{"formula": "MnFe₆In₄GaO₁₈", "sg": "Pnnm", "xc": "r²SCAN+U+rVV10", "remark": "the magnetic order is undecided", "magnetization M [μB/atom]": 0.0}
{"formula": "PtO(SeO₄)", "sg": "P2₁2₁2₁", "xc": "r²SCAN+rVV10", "magnetization M [μB/atom]": 0.0}